First-principles data

## MgIr₂S₄ (Fd3̄m), H interstitial (Hᵢ)
r2SCAN, against HSE06's band edges results
defect's donor level, below the conduction-band bottom: 1.22 eV
defect's acceptor level, above the valence-band top: 1.05 eV
defect's deepest level, from the nearer band edge: 1.05 eV

## B25C6N25 (P1), O on N's site
a hydrogen-like model (on r2SCAN+rVV10's band mass) results
remark: a hydrogen-like estimate
defect's donor level, below the conduction-band bottom: 0.23 eV
defect's deepest level, from the nearer band edge: 0.23 eV

## tetragonal scheelite bismuth vanadate, Si atom occupying a vanadium lattice site (Si(V))
r2SCAN, against HSE06's band edges results
defect's donor level, below the conduction-band bottom: 3.01 eV
dopant acceptor level above the valence-band top: 0.35 eV
defect's deepest level, from the nearer band edge: 0.35 eV

## Ge3SiO8 (Cmmm), interstitial H
a hydrogen-like model (on r2SCAN's band mass) results
remark: a hydrogen-like estimate
defect's donor level, below the conduction-band bottom: 0.03 eV
defect's deepest level, from the nearer band edge: 0.03 eV

## silicon disulfide (I4̄2d), B atom occupying a Si lattice site (B(Si))
r2SCAN, against HSE06's band edges results
defect's donor level, below the conduction-band bottom: 3.14 eV

## SrBi2O6 (P-31m), Sn on Bi's site
r2SCAN, against HSE06's band edges results
defect's donor level, below the conduction-band bottom: 1.63 eV
defect's acceptor level, above the valence-band top: 1.31 eV
defect's deepest level, from the nearer band edge: 1.31 eV

## Mg₅Bi₂Te₂ (P4₂/nmc), H interstitial (Hᵢ)
r2SCAN+rVV10, against HSE06's band edges results
defect's donor level, below the conduction-band bottom: 0.94 eV
defect's acceptor level, above the valence-band top: 0.27 eV
defect's deepest level, from the nearer band edge: 0.27 eV
formation energy of interstitial H⁺ at the valence-band top: 1.24 eV

## LiZn3InS5 (P1), P on S's site
r2SCAN, against HSE06's band edges results
defect's donor level, below the conduction-band bottom: 2.09 eV
defect's acceptor level, above the valence-band top: 1.34 eV
defect's deepest level, from the nearer band edge: 1.34 eV

## CuHgBeAlTe4 (I-4), interstitial H
r2SCAN, against HSE06's band edges results
defect's donor level, below the conduction-band bottom: 1.06 eV
defect's acceptor level, above the valence-band top: 0.77 eV
defect's deepest level, from the nearer band edge: 0.77 eV
formation energy of interstitial H⁺ at the valence-band top: 1.12 eV

## chalcopyrite ZnSiAs2 (I-42d), interstitial H
r2SCAN, against HSE06's band edges results
defect's donor level, below the conduction-band bottom: 0.95 eV
defect's acceptor level, above the valence-band top: 0.81 eV
defect's deepest level, from the nearer band edge: 0.81 eV
formation energy of interstitial H⁺ at the valence-band top: 1.17 eV

## BaNd2Ir2H12Te (P-3m1), Ca on Nd's site
r2SCAN, against HSE06's band edges results
remark: 4f levels left out
defect's donor level, below the conduction-band bottom: 2.10 eV
defect's deepest level, from the nearer band edge: 0.59 eV
dopant acceptor level above the valence-band top: 0.59 eV

## CuBe₂AlS₄ (Pc), Ni atom occupying a Cu lattice site (Ni(Cu))
r2SCAN, against HSE06's band edges results
defect's donor level, below the conduction-band bottom: 2.97 eV
defect's deepest level, from the nearer band edge: 1.36 eV
defect's acceptor level, above the valence-band top: 2.59 eV
defect's classical barrier to capture: 5.12 eV
peak energy of the acceptor's emission: 2.33 eV

## CdBe₃Te₄ (I4̄2m), H interstitial (Hᵢ)
r2SCAN, against HSE06's band edges results
defect's donor level, below the conduction-band bottom: 2.02 eV
defect's acceptor level, above the valence-band top: 0.74 eV
defect's deepest level, from the nearer band edge: 0.74 eV
formation energy of interstitial H⁺ at the valence-band top: 1.36 eV

## holmium oxyfluoride (Pnma), Na interstitial (Naᵢ)
r2SCAN, against HSE06's band edges results
remark: 4f levels left out
defect's donor level, below the conduction-band bottom: 1.20 eV
defect's deepest level, from the nearer band edge: 1.20 eV

## Y₃ZnPO₃F₂ (P4/nmm), H interstitial (Hᵢ)
r2SCAN, against HSE06's band edges results
defect's donor level, below the conduction-band bottom: 1.19 eV
defect's deepest level, from the nearer band edge: 1.03 eV
defect's acceptor level, above the valence-band top: 1.03 eV
formation energy of interstitial H⁺ at the valence-band top: 0.99 eV

## SrPbSe₂ (Fd3̄m), Na atom occupying a Sr lattice site (Na(Sr))
r2SCAN, against HSE06's band edges results
remark: with a trapped carrier that spread in a larger cell
defect's donor level, below the conduction-band bottom: 2.51 eV
defect's acceptor level, above the valence-band top: 0.25 eV
defect's deepest level, from the nearer band edge: 0.25 eV

## Mg₂Sc₂O₅ (Cmcm), H interstitial (Hᵢ)
r2SCAN, against HSE06's band edges results
defect's donor level, below the conduction-band bottom: 0.96 eV
defect's acceptor level, above the valence-band top: 4.29 eV
defect's deepest level, from the nearer band edge: 0.96 eV
formation energy of interstitial H⁺ at the valence-band top, from H2 gas: -1.86 eV

## HgBeTe2 (I-42d), interstitial H
r2SCAN+rVV10, against HSE06's band edges results
defect's donor level, below the conduction-band bottom: 0.97 eV
defect's acceptor level, above the valence-band top: 0.94 eV
defect's deepest level, from the nearer band edge: 0.94 eV
formation energy of interstitial H⁺ at the valence-band top: 1.12 eV

## langasite-type CTAS, H interstitial (Hᵢ)
r2SCAN, against HSE06's band edges results
defect's donor level, below the conduction-band bottom: 2.09 eV
defect's deepest level, from the nearer band edge: 2.09 eV
defect's acceptor level, above the valence-band top: 4.30 eV
formation energy of interstitial H⁺ at the valence-band top, from H2 gas: -2.47 eV

## AgCuZnSiTe4 (Pc), interstitial H
r2SCAN, against HSE06's band edges results
defect's donor level, below the conduction-band bottom: 1.20 eV
defect's deepest level, from the nearer band edge: 0.47 eV
defect's acceptor level, above the valence-band top: 0.47 eV
formation energy of interstitial H⁺ at the valence-band top: 1.29 eV

## BeGaAlO₄ (Pnma), F interstitial (Fᵢ)
r2SCAN, against HSE06's band edges results
defect's donor level, below the conduction-band bottom: 3.68 eV
defect's acceptor level, above the valence-band top: 2.82 eV

## MgCd3Te4 (I-42m), interstitial H
r2SCAN+rVV10, against HSE06's band edges results
defect's donor level, below the conduction-band bottom: 0.90 eV
defect's acceptor level, above the valence-band top: 1.12 eV
defect's deepest level, from the nearer band edge: 0.90 eV
formation energy of interstitial H⁺ at the valence-band top: 1.10 eV

## Ge₃SiO (P3), H interstitial (Hᵢ)
r2SCAN, against HSE06's band edges results
defect's donor level, below the conduction-band bottom: 0.45 eV
defect's deepest level, from the nearer band edge: 0.45 eV
formation energy of interstitial H⁺ at the valence-band top: 1.07 eV

## LiBa3SiTe4I3 (P63), Sb on Te's site
r2SCAN, against HSE06's band edges results
defect's donor level, below the conduction-band bottom: 1.70 eV
defect's acceptor level, above the valence-band top: 1.35 eV
defect's deepest level, from the nearer band edge: 1.15 eV
defect's classical barrier to capture: 0.61 eV